First-principles data

Q: What does DD-r2SCANH give for plumbous iodide [Pnma]?
A: The calculated smallest direct gap is 3.508 eV.
Experimentally, PbI2 (hexagonal, P-3m1) has a band gap of 2.32 eV (298 K).

Task: estimate the HSE06@PBE result for Sn2S3Se [P3m1] (biaxially strained by +1% in the (0001) plane).
Answer: calculated smallest direct gap 1.876 eV

Q: What does DFT-PBEsol give for Pb4Mg2Se5Te [P-3m1] (+2.4% biaxial strain parallel to (11-20), zero out-of-plane strain)?
A: The calculated smallest direct gap is 0.425 eV.

Q: What does HSE06+D3 give for LaFCl2 [P6_3/mmc] (biaxially strained by -0.8% in the (0001) plane)?
A: The calculated smallest direct gap is 6.051 eV, the energy relative to the unstrained cell is 1.768 meV/atom and the mean in-plane stress, positive in tension is -1.301 GPa.

Task: estimate the evGW0@r2SCAN result for In2Zn2O5 [P-3m1].
Answer: calculated smallest direct gap 2.543 eV

Q: What does optB88-vdW give for Cd2Mg6S5Te3 [P3m1] (biaxially strained by -0.5% in the (0001) plane)?
A: The calculated smallest direct gap is 0.616 eV.

Task: estimate the HSEsol result for GeSiCSn [I212121] (+2% uniaxial strain along [010]).
Answer: calculated smallest direct gap 1.417 eV

Q: What does DFT (LDA) give for RuFeP4 [P2/m] (+1% biaxial strain in the (001) plane)?
A: The calculated smallest direct gap is 0.419 eV.

Task: estimate the SG4 result for C7H3ClN2O2 [P-1] (+1.6% [010] uniaxial strain).
Answer: calculated smallest direct gap 2.668 eV

Task: estimate the hybrid DFT (HSE06) result for HfTeSe4 [P2/m].
Answer: calculated smallest direct gap 1.218 eV

Q: What does hybrid DFT (HSE06) give for CaGa4O7 [C2/c] (+2.4% [100] uniaxial strain)?
A: The calculated smallest direct gap is 4.460 eV.

Task: estimate the DSH result for Tl2SeCl4Br2 [I4/mmm] (+3% biaxial strain parallel to (001), zero out-of-plane strain).
Answer: calculated smallest direct gap 4.069 eV